At the optB88-vdW//rev-vdW-DF2 level, N2H4(ads) → 2 NH2(ads) on Rh(211) (remark: the same calculation in rev-vdW-DF2 missed its lab check) shows a barrier height from the adsorbed reactant to the transition state of 0.32 eV and a transition-state energy referenced to the vapor-phase reactant of -1.44 eV. According to optB88-vdW//rev-vdW-DF2, the reaction Ta(N(CH3)2)3* → Ta(N(CH3)2)2* + N(CH3)2* on N-terminated ε-TaN(10-11) (remark: the same calculation in rev-vdW-DF2 missed its lab check) has a barrier height from the adsorbed reactant to the transition state of 0.58 eV. At the optB88-vdW//rev-vdW-DF2 level, *CH3C(CH3)NH → *CH3C(CH3)N + *H over Mo(111) (remark: the same calculation in rev-vdW-DF2 missed its lab check) shows a barrier height from the adsorbed reactant to the transition state of 1.05 eV and a transition-state energy referenced to the vapor-phase reactant of -1.01 eV. According to optB88-vdW//rev-vdW-DF2, the reaction Al(N(CH3)2)Br2* → Al(N(CH3)2)Br* + Br* on Al-terminated Al3Ta(110) (remark: the same calculation in rev-vdW-DF2 missed its lab check) has a barrier height from the adsorbed reactant to the transition state of 0.52 eV and a transition-state energy referenced to the vapor-phase reactant of -2.31 eV.